Computed values

wurtzite MgTe in P6_3mc by HSEsol (remark: without LO-TO splitting) => top zone-centre optical mode 266 cm⁻¹